Computed values

According to HSE06-D3(BJ)//r2SCAN+rVV10, the etch step (*NH)SiF2(CH3) + H2O(g) → *NH2 + SiF2(CH3)(OH)(g) (H2O breaking the last Si-N back bond) on α-cristobalite SiO2(101) surface with 4.9 single silanols/nm² (1.63 nm² surface cell) has a lowest unoccupied energy level of the slab relative to vacuum after the reaction step and removal of any gaseous product of -1.28 eV.